formula	symmetry	system	method	remark	density of states effective mass for electrons mde with the HSE06 hybrid functional [mₑ]
AgAs2Ga3Se2	P-4m2	-	HSE06 with spin-orbit coupling where it matters, at 300 K	-	0.09
beta′-molybdenum trioxide	-	-	HSE06 with spin-orbit coupling where it matters, at 300 K	-	1.21
As3In5Se3	Pmm2	-	HSE06 with spin-orbit coupling where it matters, at 300 K	-	0.09
Ga2GeTe	I-42d	-	HSE06 with spin-orbit coupling where it matters, at 300 K	-	0.07
AgInSe4Sn	I-4	-	HSE06 with spin-orbit coupling where it matters, at 300 K	-	0.15
B2Ba3O12Ti3	P-62m	carriers: electrons	HSE06 with spin-orbit coupling where it matters, at 300 K	-	1.38
AuInZr	F-43m	-	HSE06 with spin-orbit coupling where it matters, at 300 K	-	1.05
Ba3La4O9	R3	carriers: electrons	HSE06 with spin-orbit coupling where it matters, at 300 K	-	0.57
sodium hexabromorhenate	P21/c	carriers: electrons	HSE06 with spin-orbit coupling where it matters, at 300 K	without spin-orbit coupling	4.75
GePtTe	P213	-	HSE06 with spin-orbit coupling where it matters, at 300 K	-	1.49
As4Ga2MgSn	I-42m	carriers: electrons	HSE06 with spin-orbit coupling where it matters, at 300 K	-	0.08
Ag2GeIn2S6	Cc	-	HSE06 with spin-orbit coupling where it matters, at 300 K	-	0.25